Simulation summary

compound	symmetry	system	functional	result
Fe₂F₅	#2	-	r2SCAN+U	maximum on-site magnetic moment 4.05 Bohr magnetons; Js 0.00 T
RuNb₂O₆	#60	-	r2SCAN	ΔEf -2.42 eV/atom
Zn₃GaN₃	#14	-	r2SCAN	ΔEf -0.17 eV/atom
Ru₂WO₆	#113	double counting: fixed, bands: pbesol, kelvin: 600	PBEsol+DMFT at 600 K with a fixed double counting, paramagnetic	DMFT bandgap Eg in the PM phase 0.0 eV; m*/m_band (DMFT) 1.80; Sommerfeld coefficient γ per formula unit from DMFT 21.2 mJ/(mol K²); largest screened local moment along one axis from paramagnetic DMFT 0.70 Bohr magnetons; highest DMFT-calculated instantaneous local moment along the quantization axis 1.52 Bohr magnetons
Cs₅Ni₂Fe₃O₁₀	#122	-	r2SCAN+U	average volume per atom 18.2 Å³/atom
ScCo₂H	#12	-	r2SCAN	modulus of rigidity 51 GPa; modulus of elasticity in tension 136 GPa
Sr₂FeAuS₄	#2	-	r2SCAN	ΔEf -1.37 eV/atom
As₄Te₄	#14	-	r2SCAN	modulus of rigidity 6 GPa; modulus of elasticity in tension 15 GPa
ScSi3N5	Pnma	-	r2SCAN	calculated density 3.28 g cm⁻³; E_compound − E_competing phases 85 meV atom⁻¹; cohesive energy per atom 6.06 eV/atom
Li₆MgSe₄	#111	-	the RPA on the volume (on r2SCAN's orbitals)	V_RPA 19.32 Å³/atom
LiTcO₄	#2	-	HSE06	theoretical energy band gap 4.79 eV
GeTaO₄	#63	-	r2SCAN	ΔEf -2.31 eV/atom